AlMo2V in #40
functional: r²SCAN
NN V–Mo separation: 2.43 Å
first-neighbor distance r(Mo–Mo): 2.47 Å
NN V–Al separation: 2.70 Å

Pd2InAl in P4/mmm
functional: r²SCAN
interband part of Im ε(ω) at a photon energy of 0.5 eV: 19
interband part of Im ε(ω) at a photon energy of 0.75 eV: 5.3
interband part of Im ε(ω) at a photon energy of 1 eV: 2.7
interband part of Im ε(ω) at a photon energy of 1.25 eV: 1.9
interband part of Im ε(ω) at a photon energy of 1.5 eV: 3.9
interband part of Im ε(ω) at a photon energy of 2 eV: 7.5